When Lu4N2O3 in C2/m is calculated with r2SCAN, the static dielectric constant ε_0 is 18.8.

When Sr7MgSi4 in P-43m is calculated with PBEsol+D3(BJ) (remark: doubtful: the gap is so narrow that the bands may be inverted), the orientationally averaged effective hole mass (harmonic average) is 0.638 mₑ.

We ran PBEsol+U on CoGaF6 in R-3 and found that its net magnetization is 0.50 μB/atom.

When CdMg3STe3 in R3m is calculated with HSE06, the computed direct gap E_g,dir is 2.468 eV and the orientationally averaged effective hole mass (harmonic average) is 0.416 mₑ.

We ran HSE06 on NiCuAl in Cmcm (under biaxial strain of -2.4% in the (010) plane) and found that its computed electronic band gap is 0.00 eV.

When W2AlGaS8 in Cm is calculated with LDA, the electronic density of states near the Fermi level (within about 0.4 eV) is 0.210 states/eV per atom.

We ran PBEsol on InAlPSb in Pmm2 (at 6 GPa) and found that its V/N is 24.7 Å³ per atom.

We ran HSE06 on B19 NbPt (+1.6% uniaxial strain parallel to [001]) and found that its lowest zone-centre optic mode frequency (negative when imaginary) is 79.68 cm-1.

When hexagonal-diamond germanium in P6_3/mmc (shear strain of +4.5% between the [0001] and [11-20] directions) is calculated with r2SCAN, the lowest zone-centre optic mode frequency (negative when imaginary) is 58.15 cm-1.

When Ba2SrCaS4 in P2/m is calculated with r2SCAN, the V/N is 29.1 Å³ per atom.

When BaSrS2O8 in R-3 is calculated with MS-PBEl, the ΔE_f is -2.20 eV atom⁻¹.

We ran LDA on ZrNbSn in I4/mmm (under biaxial strain of +3% in the (110) plane) and found that its electronic density of states near the Fermi level (within about 0.2 eV) is 0.590 states/eV per atom, its ΔE vs. the undeformed cell is 36.50 meV per atom and its mean in-plane stress σ_∥ (positive = tensile) is 8.901 GPa.

When Hf2AlSi2 in Immm (under biaxial strain of +1.6% in the (010) plane) is calculated with PBEsol, the electronic density of states near the Fermi level (within about 0.2 eV) is 0.416 states/eV per atom, the ΔE vs. the undeformed cell is 6.664 meV per atom and the mean in-plane stress σ_∥ (positive = tensile) is 3.908 GPa.

We ran HSEsol on Ti3TaNi2 in Fmm2 and found that its computed electronic band gap is 0.00 eV.

We ran LDA on AgGeSeS2 in C2/m and found that its electronic density of states near the Fermi level (within about 0.2 eV) is 0.580 states/eV per atom.

When Pd5Pb7 in I4mm is calculated with r2SCAN, the lowest zone-centre optic mode frequency (negative when imaginary) is 33.40 cm-1.